Calculated properties

AgBa2 (I4/mmm, tetragonal) by GGA-PBEsol (remark: without LO-TO splitting) → top zone-centre optical mode 93 cm⁻¹
RhAuCu2 (P4/mmm) by GGA-PBEsol (remark: without LO-TO splitting) → top zone-centre optical mode 236 cm⁻¹